Simulation summary

baddeleyite (ZrO$_{2}$), Al–N defect pair (Al$_\text{Zr}$–N$_\text{O}$), lowest-energy structure taken separately for each charge; r2SCAN (remark: not checked against measurements); Ω$_{rel}$ for q = +3 with E$_{F}$ at the valence-band maximum: -0.2 Å^3; trace of the relaxation volume tensor for q = +3, E$_{F}$ at the CBM: 0.1 Å^3
zinc-blende GaP (space group F-43m), Ga on P's site, charge 0, spin 1, about C3v symmetry; DD-PBE0 on HSE06 geometries (remark: the ground state is unsure); integrated spin density summed over all Ga sites: 1.26 electrons; integrated spin density summed over all P sites: 0.73 electrons
3C-SiC (space group F-43m), Mn on Si's site, 3C polytype, charge -1, spin 2, about Cs symmetry, nucleus: Si with 4 C at 1.83 to 1.89 Å, 3.11 Å from the atom with the most spin; PBEsol on HSE06 geometries (remark: the isotropic part lacks core polarization); ²⁹Si Fermi contact term: -6.60 MHz; axial spin-dipolar term b of the ²⁹Si A-tensor (A∥ = a$_{iso}$ + 2b): -0.45 MHz
α-cristobalite SiO$_{2}$(101) with a single-silanol density of 4.9 nm⁻², band of the Si-O stretch of OH bonded to Hf and Si (one mode per cell) at the reacting site before the step O-Hf(NEtMe)(OH)2* + H2O → O-Hf(OH)3* + HNEtMe (earlier: Hf(NEtMe)4 binds at O-H and loses NEtMe as HNEtMe, then H2O replaces the grafted group's NEtMe with OH, releasing HNEtMe (twice)), 1.6 nm² supercell; PBEsol; average length of the stretching bonds: 1.672 Å
clean MgO(100), ordered monolayer of the thiol C18H38S (R-SH → RS* + H*, R = octadecyl, H* on a surface anion), 3.25 × 10¹⁴ molecules/cm², 2 per cell; rev-vdW-DF2 (remark: this kind of calculation missed its lab check; protons moved, so the layer isn't quite the equation's product); ML thickness (top atom of uncoated substrate to top atom of film, leaving out H): 15.4 Å
single H$_{2}$ molecule on a pristine free-standing 1H-MoTe$_{2}$ monolayer, in the van der Waals well; r2SCAN+rVV10; net spin magnetic moment μ$_{s}$: 0.00 μB
4H-SiC (P63mc) doped with lead to 3.0×10²¹ cm⁻³ (6.25% of the silicon sites), periodic neutral impurity centers of 3m symmetry, hexagonal site with a first shell of 4 C, pristine r2SCAN lattice vectors, non-SOC calculation; r2SCAN (remark: not checked against measurements; another form is close in energy, and other methods may prefer it); zone-folding-corrected conduction-band group velocity relative to the undoped band's, at the Fermi level that one electron per dopant would give: 0.95; spectral weight of the unfolded conduction band at the level corresponding to one electron per dopant: 88 %; Pb contribution to the conduction band at the energy reached by filling it with one electron per dopant: 3.5 %; host CB weight on the substitution site before doping (at E$_{F}$ for one electron per dopant): 4.6 %
monoclinic HfO$_{2}$, Sn–W defect pair (Sn$_\text{Hf}$–W$_\text{Hf}$), charge 0, spin 1, about C1 symmetry, nucleus: Hf with 7 O at 2.05 to 2.25 Å, 3.42 Å from the atom with the most spin; HSE06; ∫(ρ↑ − ρ↓) dV over the atom's Voronoi cell: 0.005 electrons; atomic d spin population ρ$_{d}$ (PAW sphere): 0.004 electrons
hexagonal La$_{2}$O$_{3}$(0001) hydroxylated to 10.0 OH/nm², reaction O-ZrCl3* + H2O → O-ZrCl2(OH)* + HCl (co-reactant's ligand exchange; following O-H* + ZrCl4 → O-ZrCl3* + HCl; the grafted Zr is bonded to one O and two OH of the surface), surface cell area 1.20 nm²; HSE06-D3(BJ)//r2SCAN+rVV10 (remark: r2SCAN+rVV10 missed its lab check on barriers; the barrier may be largely the molecule's release from another site); ΔE‡ (from the adsorbed state): 1.16 eV; saddle-point energy relative to the separated reactants: 0.22 eV; reverse activation energy from an intermediate: 0.24 eV; overall kinetic barrier for reaction and desorption (largest cumulative climb between any state and a later one): 1.67 eV
YF$_{3}$ in its bulk form (space group Pnma), etch reaction YF3(s) + HBr(g) → YF2Br(g) + HF(g); HSE06-D3(BJ)//r2SCAN+rVV10 (remark: only r2SCAN+rVV10 has a lab check's verdict); overall reaction energy, normalised to the number of atoms removed: 4.37 eV
amorphous In-Ga-Zn oxide (In:Ga:Zn = 2:1:3), Zn atom (bonded to 4 O; 2.66 Å from the defect) at interstitial H (charge -1; as H on metal; nearest metals Zn at 1.7 Å, Zn at 1.7 Å, Zn at 2.6 Å, Zn at 2.7 Å and Zn at 3.0 Å); LAK on r2SCAN geometries (remark: such values missed their lab check; a learned potential made the glass; usually not the lowest form at this charge; includes a lasting rearrangement of the glass); ⁶⁷Zn quadrupole coupling constant (C_Q): 30.8 MHz
InAl$_{3}$P$_{4}$ (space group P$\bar{4}$3m, No. 215), Pd replacing In (Pd$_\text{In}$), alloy with an ordered atomic arrangement; r2SCAN with HSE06 band edges; ZPL of the conduction-band-to-defect transition (initial charge state 0): 1.20 eV; relaxation energy E$_{rel}$ (electron capture, initial charge 0): 0.20 eV; ⟨ħω⟩ (e⁻ capture, initial q = 0): 36 meV; Huang–Rhys factor (lower bound) for electron capture in the 0 charge state: 5.6; classical electron capture barrier for charge state 0: 1.22 eV; emission FWHM at 300 K for electron capture in charge state 0: 0.26 eV
amorphous GaZnO_x (Ga/Zn = 5/1), O atom (bonded to 2 Ga and 1 Zn; 3.46 Å from the defect) at an O vacancy (charge 0; the missing O was bonded to 1 Ga and 2 Zn; nearest metals Ga at 1.5 Å, Zn at 1.6 Å, Zn at 2.5 Å, Ga at 3.2 Å and Ga at 3.5 Å); HSE06 on r2SCAN geometries (remark: such values missed their lab check; a learned potential made the glass); NQCC C_Q for ¹⁷O: 5.10 MHz
aqueous Si-N bond scission in Si(OH)$_{3}$-NHSi(NH$_{2}$)$_{3}$ (a cluster representing silicon nitride) by HF in the presence of H$_{3}$O⁺, associative mechanism, 3 additional explicit waters, preformed etchant complex at 1 mol/L; ωB97M-V/SMD//B3LYP-D4 (remark: this method missed its lab check; ωB97M-V's Si-N barriers are far below those from measured etch rates); Gibbs energy of activation at 25 °C taken as the largest increase from the reactants or any preceding minimum: 34.8 kJ/mol; log10 of the Eyring rate constant per bond (s⁻¹) at 25 °C and 1 M preassociated etchant: 6.7
CuAu-I ordered InGaAs$_{2}$ (space group P$\bar{4}$m2, No. 115), Sn–vacancy defect pair (Sn$_\text{In}$–Va$_\text{Ga}$), In and Ga in alternate (001) planes (the real alloy is mostly random), charge -2, atom: As with 1 Ga at 2.42 Å and 2 In at 2.60 Å, 2.2 Å from the defect; PBEsol ΔSCF on r2SCAN geometries (remark: such values missed their lab check; one k-point can split like atoms by about 0.3 eV); As 3d core-level shift (CLS) referenced to the ideal bulk crystal: -0.91 eV
gaseous SbH2(NiPr2), name: (diisopropylamido)dihydridoantimony; binary-encounter-Bethe (BEB) theory on G0W0 levels//ωB97X-D3(BJ) (remark: not checked against measurements); rate coefficient for ionization by electron impact (Maxwell–Boltzmann distribution, k_BT_e = 2 eV): 8.9e-16 m³/s; rate coefficient for ionization by electron impact (Maxwell–Boltzmann distribution, k_BT_e = 3 eV): 6.3e-15 m³/s; rate coefficient for ionization by electron impact (Maxwell–Boltzmann distribution, k_BT_e = 5 eV): 3.8e-14 m³/s; rate coefficient for ionization by electron impact (Maxwell–Boltzmann distribution, k_BT_e = 10 eV): 1.9e-13 m³/s
reaction AlH2(EtCp)* → AlH(EtCp)* + H* on Al/Ru-terminated RuAl(110); rev-vdW-DF2 (remark: this method missed its lab check; an adsorbate's ring lies on the surface, and has nearly left its metal; the top lies below the separated reactants or products); activation barrier relative to the adsorbed reactant: 0.03 eV
atomic oxygen adsorbed on ruthenium (0001) with chlorine preadsorbed at 5.9 atoms/nm², 1.02 nm² surface supercell; rev-vdW-DF2 (remark: this method missed its lab check on clean surfaces); energy of formation from H$_{2}$O(g) and H$_{2}$(g): -0.14 eV; adsorption energy penalty vs. the clean surface (positive = weaker binding): 0.49 eV
reaction HCOOH* → HCO* + OH* on Mo(321) precovered with 2.4 (Cp) per nm², 1.67 nm² surface supercell; harmonic transition-state theory on r2SCAN+rVV10//rev-vdW-DF2 (remark: the same calculation in rev-vdW-DF2 missed its lab check on clean surfaces' barriers; the layer rearranges into a lower form than its reference; the layer has a lower arrangement that the search missed); 300 °C reverse rate constant per site at unit coverages, log10(k/s⁻¹): -4.2
wurtzite GaN, F–Mn defect pair (F$_\text{N}$–Mn$_\text{Ga}$), charge +1, spin 5/2, about Cs symmetry, nucleus: Ga with 4 N at 1.90 to 1.97 Å, 3.2 Å from the atom with the most spin, mean of 2 alike; r2SCAN on HSE06 geometries (remark: the sign means little, as η is near 1); C$_{Q}$(⁶⁹Ga): 11.3 MHz
Al (space group Fm$\bar{3}$m, No. 225), atomic carbon adsorbed on the (111) surface, C adsorbed mid-terrace on unreconstructed vicinal (332), coordinated to 4 terrace Al, close-packed B-type steps (triangular microfacet), terrace width 13.1 Å, one C per 8.5 Å of step; PBEsol; z − z(unrelaxed terrace): 0.57 Å; minimum C-Al distance: 1.89 Å
chlorine-covered germanium (110) surface, neutral N atom on Ge's site, surface cell area 1.36 nm²; HSE06-D3(BJ)//r2SCAN+rVV10 (remark: r2SCAN+rVV10 missed its lab check; includes a rearrangement of the surface; includes the strain of a crowded layer; its electronic state is in doubt; other bonds change too; the dopant has lost some of that site's bonds); segregation energy from the sixth atomic layer to the top atomic layer, negative if favourable: -0.71 eV
an α-In2Se3-type monolayer of Al2SSe2 (S-Al-Se-Al-Se from the bottom), the polar form is the one with its fourfold metal below, uniform polarization reversal at fixed lattice, starting with the fourfold metal below and sixfold above, s is the path length over all atoms; r2SCAN+rVV10 (remark: not checked against measurements); E − E$_{start}$ at s = 2.44 Å: 131.3 meV per 5-atom cell; E − E$_{start}$ at s = 2.75 Å: 140.0 meV per 5-atom cell; E − E$_{start}$ at s = 3.07 Å: 147.2 meV per 5-atom cell; E − E$_{start}$ at s = 3.49 Å: 134.3 meV per 5-atom cell; E − E$_{start}$ at s = 3.95 Å: 97.0 meV per 5-atom cell; E − E$_{start}$ at s = 4.3 Å: 69.1 meV per 5-atom cell
interstitial H near the interface of Si3N4 on Si(111), 1.3 Å into the amorphous Si3N4 from interface 2, bonded to 1 N at charge +1, bonded to 1 N at charge -1; HSE06 (remark: one site in one model; its rebonding leaves an atom further out short of a bond; the H stays a proton, with its electrons on the stack's own atoms; this method missed its lab check); (+1/0) charge transition level above the Si VBM: 0.96 eV; thermodynamic transition level (+1/0), energy below the conduction band minimum of Si: 0.17 eV; ε(+1/0) − E$_{VBM}$, a-Si$_{3}$N$_{4}$: 2.27 eV; energy from the +1/0 transition level up to the amorphous Si$_{3}$N$_{4}$ CBM: 2.17 eV
Si-I, Ge–Pt defect pair (Ge$_\text{Si}$–Pt$_\text{Si}$), spin magnetic moments of 1 and 0 μB in charge states +1 and 0, respectively; HSE06 (remark: the spin is unsure; the pair isn't bound at some charges; the carrier changes its orbital on the way; from an extrapolated curve; such barriers missed their lab check, and real ones can be far lower); classical h⁺ capture barrier (CCD curve crossing, q$_{initial}$ = 0): 0.10 eV
loss of the acetylacetonate ligand from Al(acac)I2* giving AlI$_{2}$* + acac* on Al-terminated Ni$_{2}$Al$_{3}$(10$\bar{1}$1), acac: acetylacetonate; RPBE//rev-vdW-DF2 (remark: DFT didn't follow the whole path); activation barrier relative to the adsorbed reactant: 0.61 eV; apparent activation barrier, referenced to the gas-phase reactant: -0.30 eV
the product complex of the gas-phase abstraction Co(acac)2 + O → Co(CH3C(O)CHC(CH2)O)(acac) + OH, sextet; acac: acetylacetonate; ωB97M-V//ωB97X-D3(BJ) (remark: not checked against measurements); ΔH_298 with respect to the isolated reactants: -152.4 kJ/mol
monoclinic HfO$_{2}$(010) sandwiched between TiN(001) electrodes, N atom (bonded to 5 Ti at 2.04 to 2.08 Å; 2.2 Å from the defect's centre; 4.2 Å into the electrode from the electrode's other outer plane) at a Ti vacancy (4.2 Å into the electrode from the electrode's outer plane) in a stack; r2SCAN ΔSCF (remark: atoms' shifts narrowly missed their lab check; one small model of the interface; the stack has a lower, rebuilt form); ΔE$_{B}$(N 1s) relative to the same atom in the defect-free system: -0.58 eV
diamond-cubic Ge (space group Fd-3m), N on Ge's site next to interstitial O, net spin 1 μB at charge 0 and 0 μB at charge -1; DD-r2SCAN (remark: from an extrapolated curve; such barriers missed their lab check, and real ones can be far lower); activation barrier for capture of an electron at charge 0, Marcus model: 0.00 eV; classical h⁺ capture barrier (CCD curve crossing, q$_{initial}$ = -1): 0.00 eV; non-radiative hole-capture barrier by Marcus theory, starting from charge state -1: 0.00 eV
Mg at the coincidence interface of Ir(111) with O-terminated α-quartz SiO2(0001), one solute atom per 0.83 nm², matched at 13:4 surface cells, rotated by 13.9°, SiO2 strained by -0.4% and -0.4%; PBEsol (remark: not checked against measurements; an idealized interface, with no sites tried inside the SiO2; the partner has distorted; a lower, rearranged form isn't counted); lowest segregation energy, referenced to a substitutional site in bulk Ir (negative values favour segregation): -2.68 eV
amorphous In-Ga-Zn-O (In:Ga:Zn = 1:1:4), no defects introduced; r2SCAN ΔSCF (remark: such values missed their lab check; a learned potential made the glass); shift of the mean BE(O 1s) − BE(In 3d) versus crystalline In$_{2}$O$_{3}$, maximum over 6 quenched samples: 0.20 eV; 1 × standard deviation of the change in the average binding-energy difference, O 1s minus In 3d, over 6 melt-quenched models: 0.06 eV; change in mean BE difference (O 1s minus Zn 2p) relative to crystalline ZnO, 6-sample quench average: -0.28 eV; Δ(mean ΔBE O 1s − Zn 2p) vs crystalline ZnO, lowest among 6 quenched samples: -0.37 eV; shift of the mean BE(O 1s) − BE(Zn 2p) versus crystalline ZnO, maximum over 6 quenched samples: -0.15 eV; 1 × standard deviation of the change in the average binding-energy difference, O 1s minus Zn 2p, over 6 melt-quenched models: 0.08 eV
zinc-blende GaAs, Rh replacing Ga (Rh$_\text{Ga}$), spin magnetic moments of 2 and 3 μB in charge states 0 and -1, respectively; HSE06 (remark: the spin is unsure; such values missed their lab check); emission FWHM at 0 K for electron capture in charge state 0: 0.12 eV